Cu7Ge (Pmn21) by r²SCAN => charge-current spin polarization Pj (majority spin positive) 0.00 %, lowest intraband plasma frequency over all polarization directions 5.38 eV, plasma frequency maximized over polarization directions 5.72 eV, resistivity–MFP product 13.2 10⁻¹⁶ Ω m², resistivity times electron mean free path along the axis where the product is smallest 12.2 10⁻¹⁶ Ω m², ρ × λ (worst-case axis) 14.1 10⁻¹⁶ Ω m²
ε1-Cu3Ge (Pmmn) by r²SCAN => charge-current spin polarization Pj (majority spin positive) 0.00 %, lowest intraband plasma frequency over all polarization directions 6.21 eV, plasma frequency maximized over polarization directions 7.64 eV, resistivity–MFP product 9.9 10⁻¹⁶ Ω m², resistivity times electron mean free path along the axis where the product is smallest 8.6 10⁻¹⁶ Ω m², ρ × λ (worst-case axis) 11.5 10⁻¹⁶ Ω m²
HfTa3C4 (Pm-3m) by r²SCAN => charge-current spin polarization Pj (majority spin positive) 0.00 %, lowest intraband plasma frequency over all polarization directions 7.35 eV, plasma frequency maximized over polarization directions 7.35 eV, resistivity–MFP product 8.5 10⁻¹⁶ Ω m², resistivity times electron mean free path along the axis where the product is smallest 8.5 10⁻¹⁶ Ω m², ρ × λ (worst-case axis) 8.5 10⁻¹⁶ Ω m²
Cd5Bi2 (R-3m) by r2SCAN+D4 => charge-current spin polarization Pj (majority spin positive) 0.00 %, rms group velocity of electrons at the Fermi energy 9.98 10⁵ m/s, ħω_p,a 7.58 eV, ωp,b 7.58 eV, Drude plasma frequency for E ∥ c 4.44 eV, lowest intraband plasma frequency over all polarization directions 4.44 eV
TiTeS (P3m1) by r2SCAN+rVV10 => charge-current spin polarization Pj (majority spin positive) 0.00 %, rms group velocity of electrons at the Fermi energy 2.71 10⁵ m/s, lowest intraband plasma frequency over all polarization directions 0.54 eV, resistivity–MFP product 53.4 10⁻¹⁶ Ω m², resistivity times electron mean free path along the axis where the product is smallest 38.4 10⁻¹⁶ Ω m², ρ × λ (worst-case axis) 248.2 10⁻¹⁶ Ω m²
SnBi3Sb6 (R3m) by r2SCAN+rVV10 => charge-current spin polarization Pj (majority spin positive) 0.00 %, rms group velocity of electrons at the Fermi energy 6.46 10⁵ m/s, lowest intraband plasma frequency over all polarization directions 2.61 eV, resistivity–MFP product 35.5 10⁻¹⁶ Ω m², resistivity times electron mean free path along the axis where the product is smallest 31.0 10⁻¹⁶ Ω m², ρ × λ (worst-case axis) 49.6 10⁻¹⁶ Ω m²
Sc3Se2S2 (C2/m) by r2SCAN+rVV10 => charge-current spin polarization Pj (majority spin positive) 0.00 %, rms group velocity of electrons at the Fermi energy 4.90 10⁵ m/s, lowest intraband plasma frequency over all polarization directions 2.87 eV, resistivity–MFP product 25.1 10⁻¹⁶ Ω m², resistivity times electron mean free path along the axis where the product is smallest 21.0 10⁻¹⁶ Ω m², ρ × λ (worst-case axis) 30.1 10⁻¹⁶ Ω m²
Au3Hg (P-3m1) by r²SCAN => charge-current spin polarization Pj (majority spin positive) 0.00 %, lowest intraband plasma frequency over all polarization directions 7.45 eV, plasma frequency maximized over polarization directions 8.28 eV, resistivity–MFP product 11.0 10⁻¹⁶ Ω m², resistivity times electron mean free path along the axis where the product is smallest 10.4 10⁻¹⁶ Ω m², ρ × λ (worst-case axis) 11.4 10⁻¹⁶ Ω m²
Zn5Ga4Al (P4/mmm) by r²SCAN => charge-current spin polarization Pj (majority spin positive) 0.00 %, lowest intraband plasma frequency over all polarization directions 9.49 eV, plasma frequency maximized over polarization directions 11.27 eV, resistivity–MFP product 6.8 10⁻¹⁶ Ω m², resistivity times electron mean free path along the axis where the product is smallest 6.2 10⁻¹⁶ Ω m², ρ × λ (worst-case axis) 8.5 10⁻¹⁶ Ω m²
Ca2AlGeO6 (Fm-3m) by r2SCAN+rVV10 => charge-current spin polarization Pj (majority spin positive) 0.00 %, rms group velocity of electrons at the Fermi energy 2.65 10⁵ m/s, lowest intraband plasma frequency over all polarization directions 2.59 eV, resistivity–MFP product 19.5 10⁻¹⁶ Ω m², resistivity times electron mean free path along the axis where the product is smallest 19.5 10⁻¹⁶ Ω m², ρ × λ (worst-case axis) 19.5 10⁻¹⁶ Ω m²
Pb2Sn2O7 (Fd-3m) by r2SCAN+rVV10 => charge-current spin polarization Pj (majority spin positive) 0.00 %, rms group velocity of electrons at the Fermi energy 0.87 10⁵ m/s, lowest intraband plasma frequency over all polarization directions 0.35 eV, resistivity–MFP product 385.8 10⁻¹⁶ Ω m², resistivity times electron mean free path along the axis where the product is smallest 385.8 10⁻¹⁶ Ω m², ρ × λ (worst-case axis) 385.8 10⁻¹⁶ Ω m²
Ag2SeS (P-4m2) by r2SCAN+rVV10 => charge-current spin polarization Pj (majority spin positive) 0.00 %, rms group velocity of electrons at the Fermi energy 4.54 10⁵ m/s, lowest intraband plasma frequency over all polarization directions 3.78 eV, resistivity–MFP product 12.5 10⁻¹⁶ Ω m², resistivity times electron mean free path along the axis where the product is smallest 11.2 10⁻¹⁶ Ω m², ρ × λ (worst-case axis) 16.5 10⁻¹⁶ Ω m²
Th2Sn5N2 (I4/mmm) by r2SCAN+rVV10 => charge-current spin polarization Pj (majority spin positive) 0.00 %, rms group velocity of electrons at the Fermi energy 6.58 10⁵ m/s, lowest intraband plasma frequency over all polarization directions 1.55 eV, resistivity–MFP product 18.0 10⁻¹⁶ Ω m², resistivity times electron mean free path along the axis where the product is smallest 13.0 10⁻¹⁶ Ω m², ρ × λ (worst-case axis) 75.9 10⁻¹⁶ Ω m²
MoN (Pm-3m) by r²SCAN => charge-current spin polarization Pj (majority spin positive) 0.00 %, lowest intraband plasma frequency over all polarization directions 5.29 eV, plasma frequency maximized over polarization directions 5.29 eV, resistivity–MFP product 10.2 10⁻¹⁶ Ω m², resistivity times electron mean free path along the axis where the product is smallest 10.2 10⁻¹⁶ Ω m², ρ × λ (worst-case axis) 10.2 10⁻¹⁶ Ω m²
Li2Ir (P6/mmm) by r2SCAN+rVV10 => charge-current spin polarization Pj (majority spin positive) 0.00 %, rms group velocity of electrons at the Fermi energy 10.88 10⁵ m/s, lowest intraband plasma frequency over all polarization directions 2.94 eV, resistivity–MFP product 12.1 10⁻¹⁶ Ω m², resistivity times electron mean free path along the axis where the product is smallest 4.8 10⁻¹⁶ Ω m², ρ × λ (worst-case axis) 51.4 10⁻¹⁶ Ω m²
Au2Hg (Immm) by r2SCAN+rVV10 => charge-current spin polarization Pj (majority spin positive) 0.00 %, rms group velocity of electrons at the Fermi energy 14.49 10⁵ m/s, lowest intraband plasma frequency over all polarization directions 9.15 eV, resistivity–MFP product 8.5 10⁻¹⁶ Ω m², resistivity times electron mean free path along the axis where the product is smallest 8.4 10⁻¹⁶ Ω m², ρ × λ (worst-case axis) 8.6 10⁻¹⁶ Ω m²